Simulation summary

Within VASP (PBEsol), the Nb Σ3(112) grain boundary with two C atoms is found to have a grain boundary energy (GBE) of -0.247 J/m², an E_seg of -0.412 eV per solute and a strengthening/embrittling energy (positive if embrittling) of -0.530 eV per solute.

Within VASP (PBEsol), the Σ5(310) symmetric tilt grain boundary of Cu doped with Mo is found to have a grain boundary energy (GBE) of 0.359 J/m², an E_seg of -0.846 eV per solute, a strengthening/embrittling energy (positive if embrittling) of -0.687 eV per solute and a ΔE_seg of the most weakly bound solute of -0.846 eV.

Within VASP (PBEsol), W Σ3(111) with two B is found to have a grain boundary energy (GBE) of -0.548 J/m², an interfacial separation energy of 5.60 J/m² and a strengthening/embrittling energy (positive if embrittling) of -0.585 eV per solute.

Fe Σ5(210) with P and Zr was studied in VASP (PBEsol), where its grain boundary energy (GBE) equals -0.124 J/m², its E_seg equals -1.06 eV per solute and its grain-boundary expansion eGB equals 1.54 Å.

Within GGA-PBE, the Σ5(310) symmetric tilt grain boundary of Ni doped with Zr is found to have a grain boundary energy (GBE) of -0.318 J/m², an E_seg of -1.95 eV per solute, a strengthening/embrittling energy (positive if embrittling) of -0.920 eV per solute and a ΔE_seg of the most weakly bound solute of -1.95 eV.

Within VASP (PBEsol), W Σ5(210) with B and N is found to have a grain boundary energy (GBE) of -3.38 J/m², an interfacial separation energy of 6.27 J/m² and a grain-boundary expansion eGB of 0.664 Å.

Within VASP (PBEsol), Ti Σ7(21-30) GB + B + Be is found to have a grain boundary energy (GBE) of -0.105 J/m², an interfacial separation energy of 3.90 J/m² and an E_seg of -0.717 eV per solute.

Ru Σ7(21-30) with B and Zr was studied in GGA-PBE, where its grain boundary energy (GBE) equals -0.142 J/m², its interfacial separation energy equals 4.83 J/m², its strengthening/embrittling energy (positive if embrittling) equals 0.052 eV per solute and its ΔE_seg of the most weakly bound solute equals -1.52 eV.

Within our DFT code (PBE), a Σ5(210) Al boundary containing Cu and Mg solutes is found to have a grain boundary energy (GBE) of 0.121 J/m², an E_seg of -0.453 eV per solute and a grain-boundary expansion eGB of 1.22 Å.

the aluminum Σ = 11 (113) CSL boundary containing nickel and platinum was studied in our DFT code (PBE), where its grain boundary energy (GBE) equals 0.048 J/m², its interfacial separation energy equals 1.69 J/m² and its grain-boundary expansion eGB equals 0.734 Å.

Within VASP (PBEsol), a Σ5(210) Fe boundary containing B and Hf solutes is found to have a grain boundary energy (GBE) of -1.96 J/m², an E_seg of -2.05 eV per solute and a grain-boundary expansion eGB of 1.21 Å.

Within our DFT code (PBE), Ru (10-11) twin interface containing B solute is found to have a grain boundary energy (GBE) of 0.066 J/m², an interfacial separation energy of 4.69 J/m², a strengthening/embrittling energy (positive if embrittling) of 1.30 eV per solute and a ΔE_seg of the most weakly bound solute of -0.826 eV.

the Σ5(310) symmetric tilt grain boundary of Ir doped with O was studied in our DFT code (PBE), where its grain boundary energy (GBE) equals 0.515 J/m², its E_seg equals -1.54 eV per solute, its ΔE_seg of the most weakly bound solute equals -1.54 eV and its grain-boundary expansion eGB equals 0.709 Å.

Al Σ5(210) with two Co was studied in our DFT code (PBE), where its grain boundary energy (GBE) equals -0.358 J/m², its interfacial separation energy equals 2.04 J/m² and its E_seg equals -0.999 eV per solute.

Co Σ5(310) with B and Zr was studied in our DFT code (PBE), where its grain boundary energy (GBE) equals -1.26 J/m², its E_seg equals -1.54 eV per solute and its grain-boundary expansion eGB equals 1.22 Å.

W Σ3(112) with two C was studied in GGA-PBE, where its grain boundary energy (GBE) equals -1.60 J/m², its ΔE_seg of the most weakly bound solute equals -1.91 eV and its grain-boundary expansion eGB equals 0.466 Å.

the Σ5(310) grain boundary of silver doped with two carbon atoms was studied in VASP (PBEsol), where its grain boundary energy (GBE) equals -1.72 J/m², its interfacial separation energy equals 1.33 J/m² and its grain-boundary expansion eGB equals 0.987 Å.

Within our DFT code (PBE), the aluminum Σ = 11 (113) CSL boundary containing cobalt and platinum is found to have a grain boundary energy (GBE) of -0.025 J/m², an interfacial separation energy of 1.70 J/m² and a grain-boundary expansion eGB of 0.665 Å.

a Σ5(210) Al boundary containing Ca and Zn solutes was studied in our DFT code (PBE), where its grain boundary energy (GBE) equals -0.203 J/m², its interfacial separation energy equals 1.53 J/m² and its E_seg equals -0.822 eV per solute.

Ti Σ7(21-30) GB + Ni + Ru was studied in GGA-PBE, where its grain boundary energy (GBE) equals -0.310 J/m², its interfacial separation energy equals 3.51 J/m², its E_seg equals -1.06 eV per solute and its ΔE_seg of the most weakly bound solute equals -1.10 eV.

the Σ5(310) symmetric tilt grain boundary of Ir doped with B was studied in VASP (PBEsol), where its grain boundary energy (GBE) equals 0.545 J/m², its E_seg equals -1.90 eV per solute, its ΔE_seg of the most weakly bound solute equals -1.90 eV and its grain-boundary expansion eGB equals 0.558 Å.

the gold Σ = 11 (113) CSL boundary containing hafnium and oxygen was studied in GGA-PBE, where its grain boundary energy (GBE) equals -0.913 J/m², its interfacial separation energy equals 1.22 J/m², its ΔE_seg of the most weakly bound solute equals -2.54 eV and its grain-boundary expansion eGB equals 0.883 Å.

Within VASP (PBEsol), a Σ5(310) Mo boundary containing B and C solutes is found to have a grain boundary energy (GBE) of -1.78 J/m², a strengthening/embrittling energy (positive if embrittling) of -0.626 eV per solute and a grain-boundary expansion eGB of 0.461 Å.

Within our DFT code (PBE), W Σ5(210) with B and C is found to have a grain boundary energy (GBE) of -2.33 J/m², an interfacial separation energy of 5.34 J/m² and a grain-boundary expansion eGB of 0.717 Å.